First-principles data

When LiSc2Al [Fm-3m] is calculated with linear response in PBEsol, the EPC constant λ is 0.20.

We ran DFT-r2SCAN on CaHf4As5 [I4/m] and found that its density is 9.13 g/cc, its E_hull (compound itself excluded from the hull) is 64 meV/atom, its cohesive energy per atom is 5.36 eV atom⁻¹ and its total DOS at the Fermi energy is 0.32 per eV per atom.

We ran DFT-r2SCAN on ScRe4Si2 [Cmmm] and found that its total magnetic moment per atom is 0.00 μB/atom.

We ran DFT-r2SCAN on HfWN [P4/nmm] and found that its enthalpy of formation is -1.21 eV atom⁻¹.

We ran DD-r2SCANH with spin-orbit coupling on LiSr4B3N6 [Im-3m] and found that its calculated electronic band gap is 4.25 eV.

We ran DFT-HSE06 on SrGa2Br5Cl [P2_12_12_1] and found that its calculated direct band gap is 4.54 eV.

When CdTi(BO3)2 [R-3c] is calculated with r2SCAN+rVV10, the total magnetic moment per atom is 0.00 μB/atom.

We ran DFT-PBEsol on matlockite PbClF and found that its density is 7.30 g/cc. Experimentally, it has a density of 7.13 g/cm³ (matlockite, calculated from X-ray cell).

When Tl4CaF6 [R-3c] is calculated with DFT-r2SCAN, the enthalpy of formation is -2.45 eV atom⁻¹.

When Rh2O3(II)-type In2O3 is calculated with DFT-r2SCAN, the calculated electronic band gap is 1.58 eV. Measurements on In2O3 (Ia-3) find a band gap of 2.8 eV (indirect).

We ran DFT-PBEsol on SrPtB [P-6m2] and found that its total magnetic moment per atom is 0.00 μB/atom.

We ran DFT-r2SCAN on Nd2WO6 [P2_12_12_1] and found that its enthalpy of formation is -3.22 eV atom⁻¹. Measurements on Nd2WO6 (C2/c) find a formation enthalpy of -2831 kJ/mol.